First-principles data

## VO₂F in No. 9
r2SCAN results
average Bader volume of V: 6.5 Å³
average Bader volume of O: 14.4 Å³
average Bader volume of F: 13.2 Å³

## CdMnAl4Se8 in P-4
r²SCAN+rVV10 results
valence-band separation E_v1 − E_v2 within the VBM spin channel: 0.04 eV